DFT results

bare (110)-oriented tantalum surface, surface Ta atom (bonded to 2 H and 10 Ta, and to C and Si of the adsorbate; 0.2 Å above the adsorbate-free surface's top heavy atom) beside the adsorbed product of the step SiHMe3 → SiMe3* + H*, adsorbed at a surface density of 0.81 × 10¹⁴ per cm² by r²SCAN+rVV10 (remark: the product may have lower forms) => shortest bond length Ta-H 2.03 Å, longest bond length Ta-H 2.17 Å, shortest bond length Ta-Ta 2.83 Å, longest bond length Ta-Ta 3.39 Å, bond length Ta-C (to the adsorbate) 2.64 Å, bond length Ta-Si (to the adsorbate) 2.78 Å